{"formula": "Ca7B2", "sg": "P2/m", "xc": "r2SCAN", "net magnetic moment [μB/atom]": 0.00}
{"formula": "Ti2TcIr", "sg": "Fm-3m", "xc": "r2SCAN", "density [g/cm³]": 10.90, "energy above competing phases [meV/atom]": -150, "cohesive energy [eV/atom]": 6.63, "states at Fermi level [per eV per atom]": 0.21}
{"formula": "Pt2TiGe", "sg": "Fm-3m", "xc": "r2SCAN", "formation energy [eV/atom]": -0.56}
{"formula": "BaGa2GeTe5", "sg": "P-1", "xc": "r2SCAN", "energy above competing phases [meV/atom]": 42, "cohesive energy [eV/atom]": 3.26, "states at Fermi level [per eV per atom]": 0.02}
{"formula": "Ti4As3", "sg": "I-43d", "xc": "r2SCAN", "volume [Å³/atom]": 16.1}
{"formula": "CaBiFeO4", "sg": "Pca21", "xc": "r2SCAN+U", "volume [Å³/atom]": 13.3}
{"formula": "WCu", "sg": "P-3", "xc": "r2SCAN", "formation energy [eV/atom]": 0.06}
{"formula": "Ti2Fe2CuSb2", "sg": "R3m", "case": "double counting: fixed, bands: r2scan, kelvin: 600", "xc": "r2SCAN+DMFT at 600 K with a fixed double counting, paramagnetic", "paramagnet's gap by DMFT [eV]": 0.0, "paramagnet's largest lasting local moment along one axis by DMFT [μB]": 0.57, "largest instantaneous local moment along one axis by DMFT [μB]": 1.77}
{"formula": "InSnSiN3", "sg": "Pna21", "xc": "r2SCAN+rVV10", "formation energy [eV/atom]": -0.52}
{"formula": "TiSnSi", "sg": "Fdd2", "xc": "r2SCAN", "net magnetic moment [μB/atom]": 0.00}
{"formula": "LaMgNiN3", "sg": "P-1", "xc": "r2SCAN", "volume [Å³/atom]": 15.2}
{"formula": "Magnéli phase V7O13", "xc": "r2SCAN", "bulk modulus [GPa]": 204}
{"formula": "ZrCo4Cd", "sg": "F-43m", "xc": "r2SCAN", "volume [Å³/atom]": 13.8}
{"formula": "La7B", "sg": "P21/m", "xc": "r2SCAN", "volume [Å³/atom]": 34.3}
{"formula": "MnTiO2", "sg": "I41/amd", "xc": "r2SCAN+U", "bulk modulus [GPa]": 163}
{"formula": "Mn2Fe2Co", "sg": "R-3m", "xc": "r2SCAN", "net magnetic moment [μB/atom]": 2.89}
{"formula": "NiSi2O5", "sg": "P1", "xc": "r2SCAN+U", "remark": "the magnetic order is undecided", "net magnetic moment [μB/atom]": 0.25}
{"formula": "Ti4CoC2(023) surface", "sg": "Cmcm", "xc": "r2SCAN", "work function [eV]": 3.92}
{"formula": "NbVO5", "sg": "Cm", "xc": "r2SCAN", "bulk modulus [GPa]": 123}
{"formula": "YHf3N5", "sg": "Cmcm", "xc": "r2SCAN", "formation energy [eV/atom]": -1.96}
{"formula": "Na3TbHfO5", "sg": "C2/m", "xc": "r2SCAN", "density [g/cm³]": 6.22, "energy above competing phases [meV/atom]": 27}
{"formula": "WReB4", "sg": "P-6m2", "xc": "r2SCAN", "net magnetic moment [μB/atom]": 0.00}
{"formula": "MoCrRh6", "sg": "P-6m2", "xc": "r2SCAN", "bulk modulus [GPa]": 265}
{"formula": "Pd2O(SO4)", "sg": "I41/a", "xc": "r2SCAN", "volume [Å³/atom]": 12.0}
{"formula": "InNbWN4", "sg": "Cm", "xc": "r2SCAN", "formation energy [eV/atom]": -0.56}
{"formula": "TiCoZnSb2", "sg": "Pmn21", "xc": "r2SCAN+rVV10", "density [g/cm³]": 7.01, "energy above competing phases [meV/atom]": 74, "cohesive energy [eV/atom]": 3.79, "states at Fermi level [per eV per atom]": 0.04}
{"formula": "Cu5AlO4", "sg": "R3m", "xc": "r2SCAN", "remark": "the magnetic order is undecided", "largest atomic moment [μB]": 0.38, "magnetisation [T]": 0.05, "size of the spin polarisation at Fermi level [%]": 80, "lead of parallel spins over the best other order [meV per magnetic atom]": 0.0}
{"formula": "Sr2ZnAsN", "sg": "P21/m", "xc": "HSE06", "calculated band gap [eV]": 1.51}
{"formula": "Cs35Au36(11-20) surface", "sg": "P-6m2", "xc": "r2SCAN", "surface energy [J/m2]": 0.24}
{"formula": "SrMnO2(SO4)", "sg": "P21/m", "xc": "r2SCAN+U", "calculated least direct gap [eV]": 2.01}
{"formula": "silicon disulfide", "sg": "Fd-3m", "xc": "r2SCAN+rVV10", "formation energy [eV/atom]": -0.63, "experimental value": "SiS2 (Ibam): formation enthalpy -250.6 kJ/mol (298 K)"}
{"formula": "Ba4SiP4", "sg": "P-43n", "xc": "LAK", "density [g/cm³]": 4.07, "energy above competing phases [meV/atom]": -32}